{"formula": "clean monoclinic HfO₂(001) slab", "case": "surface Hf atom (bonded to 6 O; 0.8 Å below the adsorbate-free surface's top heavy atom) beside reacted HF (split into F (on Hf) and H (on O)), θ = 0.95 nm⁻²", "xc": "r2SCAN ΔSCF on r2SCAN+rVV10 geometries", "remark": "its lab check passed, but had no case like this; the surface is metastable, as it has a lower form; other products may be lower; less sure for a transition metal in a compound", "Hf 4f7/2 CLS relative to the substrate component [eV]": 0.09, "initial-state term of ΔEB(Hf 4f7/2) relative to the substrate line [eV]": -0.12, "final-state (screening) contribution to the Hf 4f7/2 binding energy shift from the substrate line [eV]": 0.21}